In5AlP3As3 in P3m1 by DFT-PBEsol => c13 35.76 GPa, c33 120.0 GPa, c44 27.45 GPa